At the LDA level, the (010) surface of LuScAlN3 (Imm2) (4.5 Å film) shows a specific surface energy of 1.1 J m⁻².

At the EAM (force field) level, the (110) surface of CsCl-type MgPd (Pm-3m) (6.8 Å film) shows a specific surface energy of 0.9 J m⁻².

According to PBE, a (010) slab of PtNiGe2 (Pmn2_1) (11.2 Å thick) has a specific surface energy of 1.5 J m⁻².

According to MACE-MPA-0 (machine-learned potential), a (010) slab of TiGeO4 (Cmmm) (16.1 Å thick) has a specific surface energy of 0.8 J m⁻².

At the PBE level, a (001) slab of MoGe (P2_13) (7.5 Å thick) shows a specific surface energy of 1.7 J m⁻².

According to r2SCAN, the (001) surface of HfZr3O8 (Immm) (6.9 Å film) has a specific surface energy of 0.9 J m⁻².

According to PBEsol, a (11-20) slab of 2H-AgCoO2 (4.3 Å thick) has a specific surface energy of 1.6 J m⁻².

At the LDA level, a (110) slab of zincblende CdS (8.4 Å thick) (remark: doubtful: it includes the strain energy of another functional's geometry) shows a specific surface energy of 0.5 J m⁻².

At the PBE level, a (100) slab of Ga3Al2As3Sb2 (I-4m2) (8.4 Å thick) shows a specific surface energy of 0.5 J m⁻².

At the MACE-MPA-0 (machine-learned potential) level, a (001) slab of Ni3Al4 (C2/m) (18.6 Å thick) shows a specific surface energy of 1.9 J m⁻².

According to PBEsol, a (100) slab of Li2BaGa2 (I4/mmm) (7.4 Å thick) has a specific surface energy of 0.7 J m⁻².

At the PBEsol level, a (100) slab of VNbO4 (P-42_1m) (9.4 Å thick) shows a specific surface energy of 1.1 J m⁻².